DFT results

Task: estimate the r2SCAN on HSE06 geometries result for B on N's site in BN (space group F-43m) (charge +3, spin 1/2, about C1 symmetry, nucleus: B with 2 N at 1.58 to 1.70 Å and 3 B at 1.67 to 1.87 Å, part of the defect and with the most spin) (remark: this charge is never the stable one).
Answer: e²qQ/h for ¹¹B 2.22 MHz and Voronoi atomic spin population ρ 0.316 electrons